{"compound": "InSrIO6", "space_group": "P-31c", "method": "r2SCAN", "Vzz(O) [×10²¹ V/m²]": 13.9, "O quadrupolar asymmetry parameter ηQ": 0.41, "O quadrupolar coupling magnitude [MHz]": 8.58, "max. NQR freq. (O) [MHz]": 2.50}
{"compound": "AgCa2Ba", "space_group": "Cmcm", "method": "r2SCAN", "logarithmic volume derivative of the magnetic moment": 0.35, "incompressibility K [GPa]": 18.1}
{"compound": "BaCaCu2", "space_group": "Amm2", "method": "r2SCAN", "average net Bader charge per Ba atom [e]": 1.04, "average net Bader charge per Ca atom [e]": 1.24, "average net Bader charge per Cu atom [e]": -1.14}
{"compound": "AgLaO3", "space_group": "Pbcm", "method": "r2SCAN", "ΔEf [eV/atom]": -1.99}